First-principles data

According to r2SCAN+D3(BJ), ordered In0.5Ga0.5As0.25Sb0.75 in Cm has a cell volume per atom of 29.8 Å^3/atom. According to PBEsol+U, nitrogen substituting for oxygen (N_{O}) in Cu2CaO2 in I41/amd (12.5% N doping) has a M_tot per cell of 1 μB and a largest atomic spin magnetic moment of 0.165 μB. According to WC, selenium substituting for chlorine (Se_{Cl}) (site 2 of 4) in BaMgF2Cl2 in Cm (substituted fraction x = 1/8) has a calculated maximum bandgap in the neighbourhood of the Fermi energy of 3.408 eV and a calculated occupied-unoccupied gap of 0.520 eV. At the GGA-PBEsol level, Ga2AlSbAs2 in P3m1 shows a cell volume per atom of 24.7 Å^3/atom. According to optB88-vdW, N substituting for S (site 1 of 3) in TiSnS3Se in P3m1 (under +1.6% of biaxial strain in the (0001) plane, 1 in 12) (remark: doubtful) has a M_tot per cell of 0.355 μB and a largest atomic spin magnetic moment of 0.232 μB. According to GGA-PBE, a neutral silicon self-interstitial (Si_{i}) in alpha-ZrSi (32 atoms per supercell) has a maximum atomic displacement in the host lattice of 0.316 Å. According to GGA-PBEsol, Sn2Ge3Si3 in P3m1 has an a-axis lattice constant of 4.103 Å and a c lattice constant of 13.41 Å. At the DFT-LDA level, a neutral tellurium vacancy (V_{Te}) in PdTe2 in Pa-3 (supercell of 24 atoms, under tellurium-rich conditions) (remark: doubtful: it includes the strain energy of another functional's geometry) shows an E_form of 2.14 eV. At the PBE+rVV10L level, Hf2ZrCN2 in I4/mmm shows a density of states N(E) averaged over approximately E_F ± 0.2 eV of 0.252 states/eV per atom. According to DFT-LDA, tin substituting for bismuth (Sn_{Bi}) (site 1 of 3) in Bi3SbSe3Te3 in P1 (substituted fraction x = 1/9) (remark: doubtful: it includes the strain energy of another functional's geometry) has a ΔE_sub of 0.11 eV. According to GGA-PBE, a (010) slab of AgCuS in Cmcm (d_slab = 13.7 Å) has an E_surf of 0.28 J m-2. At the GGA-PBEsol level, a neutral aluminum antisite on the indium site (Al_{In}) in CdInAlO4 in R3m (28 atoms per supercell) shows an average nearest-neighbor outward relaxation at the defect site of -0.181 Å and a maximum atomic displacement in the host lattice of 0.195 Å. According to SCAN, a neutral zinc vacancy (V_{Zn}) in ordered ZnS0.5Se0.5 in P-4m2 (+3% biaxial (001) strain, 32-atom supercell, elemental reference states) (remark: doubtful: it includes the strain energy of another functional's geometry) has an E_form of 4.07 eV. At the GGA-PBE level, SiC4 in R3m shows an a-axis lattice constant of 2.777 Å and a c lattice constant of 34.18 Å. At the GGA-PBE level, NbWO4 in Cmmm shows a density of states N(E) averaged over approximately E_F ± 0.2 eV of 0.519 states/eV per atom, a G_Hill of 121.2 GPa, a Young's modulus (Voigt–Reuss–Hill average) of 314.4 GPa, a Poisson's ratio from the Hill-averaged bulk and shear moduli of 0.297, a longitudinal sound velocity v_l (polycrystalline) of 7.197 km/s and a shear sound speed (polycrystalline) of 3.871 km/s. According to PET-OMAD-S+D3(BJ) (machine-learned potential), a sheet of Hf2ZrS3Se3 in Cm (1 layer) has a formation enthalpy of -1.35 eV/atom. According to SCAN, AuSb2 in Pa-3 has a density of states N(E) averaged over approximately E_F ± 0.4 eV of 0.404 states/eV per atom. According to GGA-PBEsol, a (11-20) slab of AgBiS2 in R-3m (d_slab = 4.1 Å) has a VBM depth below vacuum of 5.36 eV. According to GGA-PBE, CaLa in P4/mmm has a cell volume per atom of 39.3 Å^3/atom. At the GGA-PBE level, a (0001) slab of Cu3Sn (~9 Å thick, outermost Sn replaced by Au) shows a calculated energy band gap of 0.00 eV. According to GGA-PBEsol, Ti3CrMo2N6 in P-6 has a density of 6.538 g/cc, an average nearest-neighbor distance of 1.987 Å, an a-axis lattice constant of 5.000 Å, a c lattice constant of 5.531 Å, an average distance between Mo and its 6 nearest neighbours of 2.089 Å and an average distance between Cr and its 6 nearest neighbours of 2.036 Å. At the GGA-PBE level, the (010) surface of Ca2AgSi in Amm2 (5.9 Å film) shows an E_surf of 0.68 J m-2. According to r2SCAN+D3(BJ), a two-dimensional structure of ordered AlTe0.25Se0.375S0.375 in Cm (2 ML) has an average nearest-neighbor distance of 2.423 Å, a thickness t measured between outermost atomic centres of 13.52 Å and an average interlayer spacing of 8.303 Å. At the HSE06@PBE level, Al3PSb2 in Imm2 shows a calculated energy band gap of 1.49 eV.